| crystal | symmetry | system | theory | remark | surface energy γ [J/m²] |
|---|---|---|---|---|---|
| (100)-oriented Cu2Y2O5 surface | C2/m, no. 12 | 22.9 Å film | HSE06 hybrid DFT | doubtful: it includes the strain energy of another functional's geometry | 0.70 |
| Sc2Sb | P4/nmm | (101) surface, 7.3 Å film | r2SCAN meta-GGA | - | 1.49 |
| Hf2IrPd | Cmcm | (010) surface, 9.6 Å film | PET-OMat-S (machine-learned potential) | - | 1.57 |
| CdAlSbS | R3m | (11-20) surface, 10.6 Å film | r2SCAN meta-GGA | - | 0.48 |
| (001)-oriented CrCa3N3 surface | Cmcm, no. 63 | 7.5 Å film | DFT-LDA | doubtful: it includes the strain energy of another functional's geometry | 1.13 |
| (110)-oriented InMoHf2 surface | P4/mmm, no. 123 | 7.2 Å film | DFT (PBEsol) | - | 2.00 |
| (110)-oriented GaAgScLa surface | F-43m, no. 216 | 12.6 Å film | r2SCAN meta-GGA | - | 0.95 |
| (0001)-oriented RhBa3C3N3 surface | P6_3/m, no. 176 | 8.6 Å film | r2SCAN+SOC | doubtful: it includes the strain energy of another functional's geometry | 0.59 |
| (001)-oriented Ta2Ti2C3 surface | C2/m, no. 12 | 5.2 Å film | r2SCAN+SOC | - | 2.40 |
| (100)-oriented CsPO2H2 surface | Pnma, no. 62 | 12.7 Å film | HSE06 hybrid DFT | - | 0.13 |
| IrNiSn4 | P4/mmm | (101) surface, 7.2 Å film | BEEF-vdW | doubtful: it includes the strain energy of another functional's geometry | 0.58 |
| (11-20)-oriented Zn2HgMgTe4 surface | P3m1, no. 156 | 8.8 Å film | HSE06 hybrid DFT | - | 0.19 |
| Li2UN2 | P-3m1 | (11-20) surface, 3.4 Å film | DFT (PBEsol) | - | 1.17 |
| (001)-oriented Co4MnGe6 surface | I-42m, no. 121 | 4.3 Å film | r2SCAN meta-GGA | doubtful: it includes the strain energy of another functional's geometry | 1.58 |
| Zr2Co3Si4 | Cmce | (110) surface, 9.6 Å film | r2SCAN meta-GGA | - | 2.33 |
| Sc3SiSe2 | C2/c | (010) surface, 11.4 Å film | PET-OMat-S (machine-learned potential) | - | 1.36 |